Calculated properties

formula; system; functional; remark; activation barrier from the separately adsorbed reactants [eV]
reaction Mo((CH3)3CN)2(N(CH3)2)2* + O* → Mo(CH3C(CH2)(CH3)N)((CH3)3CN)(N(CH3)2)2* + OH* on Mo(110); -; rev-vdW-DF2; this method missed its lab check; 1.59
surface reaction Ru(C2H5)(ads) + O(ads) → Ru(C2H4)(ads) + OH(ads) on Ru(0001); -; r2SCAN+rVV10//rev-vdW-DF2; the same calculation in rev-vdW-DF2 missed its lab check; 1.15
Langmuir–Hinshelwood step acac(a) + H2O(a) → Hacac(a) + OH(a) over Rh(211); Hacac: acetylacetone (enol), acac: acetylacetonate; r2SCAN+rVV10//rev-vdW-DF2; "the same calculation in rev-vdW-DF2 missed its lab check; the slab's lower magnetic state isn't used"; 0.31
the reaction CH3OH* + F* → CH3O* + HF* on Ir(211); -; r2SCAN+rVV10//rev-vdW-DF2; "the same calculation in rev-vdW-DF2 missed its lab check; the saddle is mainly another motion than the bond's breaking"; 0.29